DFT results

When Ag₂AuInSn₄ (P3̄m1, #164) is calculated with MACE-MPA-0 (machine-learned potential), the arithmetic mean of the Voigt and Reuss shear moduli is 9.41 GPa, the Hill Young's modulus E_H is 26.57 GPa, the stiffness matrix element C11 is 60.50 GPa, the stiffness matrix element C12 is 50.52 GPa, the stiffness matrix element C13 is 40.88 GPa and the stiffness matrix element C33 is 67.87 GPa. When CrSe₂Te₄W₂ (P3m1, #156) (spins ferromagnetic) is calculated with vdW-DF-cx, the net spin moment is 0.23 Bohr magnetons per atom. When Ag₃V (Pm3̄m, #221) is calculated with PET-OMat-S (machine-learned potential), the ΔH_f is 0.34 eV atom⁻¹. When Cl₆Cs₂GaTl (P4/mmm, #123) is calculated with r2SCAN, the ΔH_f is -1.56 eV atom⁻¹. We ran GFN1-xTB (tight binding) on ordered GaP₀.₅As₀.₅ (Cm, #8) (+3% biaxial strain in the (010) plane) and found that its E(ε) − E(0) is 15.85 meV per atom and its average in-plane normal stress (+ tensile, − compressive) is 3.532 GPa. We ran WC on Co₃FeSc₂ (R3̄m, #166) and found that its net spin moment is 0.70 Bohr magnetons per atom. When Co₉Ga₂Zn (P4/mmm, #123) (on the lattice of Cu9ZnGa2) is calculated with PBEsol, the average nearest-neighbor distance is 2.565 Å and the mean distance d_avg of the 12 nearest atoms from the Co site is 2.573 Å. When V3MnGa2C2 (P-3m1) (P-3m1 order with 0% unlike pairs) is calculated with PBEsol, the ΔH_f is -0.47 eV atom⁻¹.